Sn5C4Ge (space group R3m) was studied in rev-vdW-DF2, where its cell parameter a equals 3.671 angstrom, its lattice parameter c equals 47.27 angstrom, its mass density equals 6.450 g cm⁻³, its mean distance to the closest neighbouring atom equals 2.245 angstrom, its minimum first-shell coordination distance d_min of Ge equals 2.565 angstrom and its longest Ge–X distance (X = first-shell neighbor) equals 2.682 angstrom.

19H-SiC (space group P3m1) was studied in DFT-r2SCAN, where its cell parameter a equals 3.077 angstrom, its lattice parameter c equals 47.87 angstrom, its mass density equals 3.223 g cm⁻³, its mean distance to the closest neighbouring atom equals 1.884 angstrom and its shortest Si nearest-neighbor distance equals 1.883 angstrom. As measured, SiC (P3m1) has a = 3.079, c = 47.85 Å (19H). As measured, SiC (phase not stated) has a density of 3.2 g/cm³ (fibre).